{"compound": "Zr3FeAl5 (11-20)", "space_group": "#164", "method": "DFT-r2SCAN", "surface energy [J/m2]": 1.91}